Computed values

Compound; Case; Functional; Remark; Transition level above valence band of monoclinic HfO2 (0/-2) [eV]
W on Hf's site near the interface of monoclinic HfO2(001) on amorphous SiO2; 1.1 Å into the monoclinic HfO2 layer from interface 2, 7-fold coordinated by O; TASK; "one site in one model; a metastable level in HSE06; includes a wider rearrangement of the stack; the same calculation in HSE06 missed its lab check"; 4.82